First-principles data

compound  space group  system  theory  result
RuPtCu2Al2  Fmm2  on the lattice of RuCoCu2Al2  DFT-r2SCAN  near-Fermi-level density of states (DOS, window half-width ≈ 0.2 eV) 0.706 states/eV per atom
ZnO2  P42/mnm  -  TASK  near-Fermi-level density of states (DOS, window half-width ≈ 0.2 eV) 0.768 states/eV per atom
CaPdAuGa₂ intermetallic  I4̄m2  at p = 2.5 GPa  DFT-PBEsol  near-Fermi-level density of states (DOS, window half-width ≈ 0.2 eV) 0.479 states/eV per atom
ε-Ti2N  P42/mnm  +2.4% biaxial strain in the (110) plane, other dimensions held  DFT-PBEsol  near-Fermi-level density of states (DOS, window half-width ≈ 0.2 eV) 0.511 states/eV per atom; E_strain 22.03 meV atom⁻¹; mean biaxial stress (tension positive) 11.72 GPa
NbPt₂SSe₅  P3m1  -  r²SCAN+D3(BJ)  near-Fermi-level density of states (DOS, window half-width ≈ 0.2 eV) 0.324 states/eV per atom
Ti₂SbBi  R3̄m  -  DFT (LDA)  near-Fermi-level density of states (DOS, window half-width ≈ 0.2 eV) 0.915 states/eV per atom; avg. Fermi velocity vF 2.309 10⁵ m/s
titanium telluride (Ti₇Te)  Fm3̄m  -  DFT (LDA)  near-Fermi-level density of states (DOS, window half-width ≈ 0.2 eV) 1.393 states/eV per atom
Gd2MoO2  I4/mmm  +2% uniaxial strain along [001]  r²SCAN-L  near-Fermi-level density of states (DOS, window half-width ≈ 0.2 eV) 0.501 states/eV per atom; degree of spin polarisation around EF -67.25 %; maximum site-projected spin moment 6.754 Bohr magnetons
CrPd₃ intermetallic  I4/mmm  ε_biax = -1.6% in the (001) plane  DFT-r2SCAN  near-Fermi-level density of states (DOS, window half-width ≈ 0.2 eV) 1.231 states/eV per atom; degree of spin polarisation around EF 63.97 %; maximum site-projected spin moment 3.508 Bohr magnetons
calcium iron lead oxide (Ca₂FePbO₆)  I4/m  constrained to the Sr₂FePbO₆ lattice  vdW-DF-cx  near-Fermi-level density of states (DOS, window half-width ≈ 0.2 eV) 0.305 states/eV per atom; degree of spin polarisation around EF -35.36 %; maximum site-projected spin moment 2.409 Bohr magnetons
IrAg₂CuAl₄ intermetallic  P3m1  ε_biax = +1.5% in the (0001) plane  DFT-PBEsol  near-Fermi-level density of states (DOS, window half-width ≈ 0.2 eV) 0.236 states/eV per atom; E_strain 5.230 meV atom⁻¹; mean biaxial stress (tension positive) 3.866 GPa
hafnium chromium nitride (Hf₄CrN₄)  I4/m  -  DFT-PBEsol  near-Fermi-level density of states (DOS, window half-width ≈ 0.2 eV) 0.242 states/eV per atom; degree of spin polarisation around EF -33.37 %; maximum site-projected spin moment 0.295 Bohr magnetons
Ba₂Ag₂Zn₄GaPb  C2  -2.4% [010] uniaxial strain  WC  near-Fermi-level density of states (DOS, window half-width ≈ 0.2 eV) 0.446 states/eV per atom
titanium telluride (Ti₃Te)  Pm3̄n  +1% [001] uniaxial strain  DFT-r2SCAN  near-Fermi-level density of states (DOS, window half-width ≈ 0.2 eV) 1.435 states/eV per atom; E_strain 1.012 meV atom⁻¹; uniaxial stress σ (positive in tension) 1.721 GPa
Ti₃RuZn₂ intermetallic  P4/mmm  +3% [001] uniaxial strain  DFT-HSE06  near-Fermi-level density of states (DOS, window half-width ≈ 0.2 eV) 0.239 states/eV per atom
TiIr2B4  Immm  -  revTPSS  near-Fermi-level density of states (DOS, window half-width ≈ 0.2 eV) 0.296 states/eV per atom